1. NH₃ on θ = 0.5 ML O (threefold hollows, 2×1) on Mo(110), molecularly adsorbed at 0.89 per nm²: r2SCAN+rVV10 net QTAIM charge of the adsorbate 0.12 e, adsorption-induced work function change -0.81 eV
2. CH adsorbate on Al₃Ta(110), Al-terminated: rev-vdW-DF2 net atoms-in-molecules (AIM) charge of the adsorbate -1.83 e, ΔΦ (after minus before adsorption) at one adsorbate per 1.4 nm² 0.06 eV, highest harmonic wavenumber of the adsorbate 3049 1/cm
3. Rh(211) with adsorbed BC: rev-vdW-DF2 net atoms-in-molecules (AIM) charge of the adsorbate -0.22 e, ΔΦ (after minus before adsorption) at one adsorbate per 1.07 nm² 0.11 eV, highest harmonic wavenumber of the adsorbate 1186 1/cm
4. cyclo[CH(SiCl)CHCHCHCH] adsorbed on Ni/Si-terminated NiSi(010) (axes b < a < c): rev-vdW-DF2 net atoms-in-molecules (AIM) charge of the adsorbate -1.16 e, ΔΦ (after minus before adsorption) at one adsorbate per 1.16 nm² -0.34 eV, highest harmonic wavenumber of the adsorbate 3095 1/cm
5. CoCp2 adsorbed on TiN(111), with a full layer of NH in the places of the next N, molecularly adsorbed at 1.08 per nm²: r2SCAN+rVV10 (remark: an idealized termination) net QTAIM charge of the adsorbate 0.00 e, adsorption-induced work function change 0.00 eV, adsorbate spin magnetic moment from Hirshfeld partitioning (absolute value) 1.00 μ_B
6. CF adsorbed on Ru(0001) precovered with 3.9 C per nm², 1.02 nm² cell: rev-vdW-DF2 (remark: the search may have missed a lower arrangement of the layer) net atoms-in-molecules (AIM) charge of the adsorbate -0.41 e, work function change upon adsorption, ΔΦ 0.04 eV, highest harmonic wavenumber of the adsorbate 1178 1/cm
7. 1,3-dimethylimidazol-2-ylidene adsorbed on hydroxylated monoclinic HfO2(-111), with 2.3 terminal OH and 2.3 bridging OH per nm², molecularly adsorbed at 0.76 per nm²: r2SCAN+rVV10 net QTAIM charge of the adsorbate 0.12 e, VL shift upon adsorption -1.14 eV
8. C2H4 adsorbed on Si(100)-(2×1), with one OH and one H on each dimer, and every OH on the same side of the row, coverage 0.85 per nm², intact: r2SCAN+rVV10 (remark: at best metastable, as a reacted form is lower in r2SCAN+rVV10) net QTAIM charge of the adsorbate 0.03 e, VL shift upon adsorption -0.13 eV